| Compound | Space group | System | Functional | Highest long-lived on-site d-electron moment in the paramagnetic (PM) phase [μB] | Maximum equal-time d-shell moment [μB] |
|---|---|---|---|---|---|
| cubic TiMn2Ge | No. 225 | - | PBEsol+DMFT | 1.361 | 2.387 |
| orthorhombic Ti4Ag2Al9Fe | No. 65 | intermediate pair configuration | PBEsol+DMFT | 1.942 | 2.354 |